Task: estimate the r2SCAN result for H at the asymmetric 82° grain boundary (-1 3 -2)/(-1 0 1) in C54 TiSi2 (lowest arrangement found, 4.97 solute atoms per nm², with a the shortest axis and c the longest) (remark: not checked against measurements).
Answer: mean energy of segregation per solute atom from its most stable position in bulk TiSi₂ (negative if exothermic) -0.39 eV